Computed values

r2SCAN run on Fe4MnMo (space group F-43m) finished: volume = 13 Å³/atom
r2SCAN+rVV10 run on CrRbP2Se4S3 (space group C2) finished: mean electron effective mass = 5.00 m_e